{"compound": "ScTe5", "space_group": "P-1", "system": "(010) surface", "method": "DFT-r2SCAN", "surface energy [J/m^2]": 0.14}
{"compound": "Al2ZnHf", "space_group": "Cmcm, #63", "system": "(130) surface", "method": "DFT-r2SCAN", "surface energy [J/m^2]": 1.43}
{"compound": "Tl2IrMg6", "space_group": "P-62m, #189", "system": "(10-10) surface", "method": "DFT-r2SCAN", "surface energy [J/m^2]": 0.69}
{"compound": "Al4IrCeSi2", "space_group": "P4/mmm, #123", "system": "(103) surface", "method": "DFT-r2SCAN", "surface energy [J/m^2]": 1.29}
{"compound": "RbYTe2O6", "space_group": "Pnma, #62", "system": "(102) surface", "method": "DFT-r2SCAN", "surface energy [J/m^2]": 0.39}
{"compound": "Y4AsS2", "space_group": "Cmcm, #63", "system": "(012) surface", "method": "DFT-r2SCAN", "surface energy [J/m^2]": 0.87}
{"compound": "Ca2Ni3O8", "space_group": "C2/m", "system": "(310) surface, no spin", "method": "r2SCAN+U", "surface energy [J/m^2]": 1.44}
{"compound": "CuHf4Si4", "space_group": "C2/m, #12", "system": "(11-2) surface", "method": "DFT-r2SCAN", "surface energy [J/m^2]": 1.82}
{"compound": "BiBa4S2", "space_group": "Cmcm, #63", "system": "(023) surface", "method": "DFT-r2SCAN", "surface energy [J/m^2]": 0.43}
{"compound": "ScRu2Al", "space_group": "P4/mmm", "system": "(111) surface", "method": "DFT-r2SCAN", "surface energy [J/m^2]": 2.12}
{"compound": "Cu2Y5Te2", "space_group": "Cmce, #64", "system": "(100) surface", "method": "r2SCAN+rVV10", "surface energy [J/m^2]": 0.63}
{"compound": "Sc3Pd2In3", "space_group": "P-62m", "system": "(11-21) surface", "method": "DFT-r2SCAN", "surface energy [J/m^2]": 1.18}
{"compound": "moganite (SiO2)", "space_group": "C2/c", "system": "(20-1) surface", "method": "DFT-r2SCAN", "surface energy [J/m^2]": 1.07, "measured": "SiO2 (phase not stated): mean surface energy = 0.287 J/m² (surface free energy in vacuo)"}
{"compound": "Nb2Ca2O7", "space_group": "Fd-3m, #227", "system": "(100) surface", "method": "DFT-r2SCAN", "surface energy [J/m^2]": 1.40}
{"compound": "Ga4HgAs4Se", "space_group": "R3m, #160", "system": "(0001) surface", "method": "r2SCAN+rVV10", "remark": "may be polar", "surface energy [J/m^2]": 0.81}
{"compound": "In3MgY5", "space_group": "P63/mcm, #193", "system": "(0001) surface", "method": "DFT-r2SCAN", "surface energy [J/m^2]": 1.12}